Simulation summary

Cu2AlGaSeTe3 [Cm] by MACE-MPA-0 (machine-learned potential) => heat of formation -0.36 eV atom⁻¹